Computed values

## ordered VSe0.5S0.5 [Pmc21, No. 26]
DFT-LDA results
remark: doubtful: it includes the strain energy of another functional's geometry
E_form: -0.86 eV/atom

## Y3LaO6 [R-3, No. 148]
LAK results
remark: doubtful: it includes the strain energy of another functional's geometry
E_form: -3.81 eV/atom

## zinc molybdenum oxide [C2/m, No. 12]
r2SCAN meta-GGA results
E_form: -1.97 eV/atom
experimental value: ZnMoO4 (P-1): formation enthalpy = -1139.7 kJ/mol

## Pb3ZnSSe3 [Amm2, No. 38]
HSE06 hybrid DFT results
E_form: -0.57 eV/atom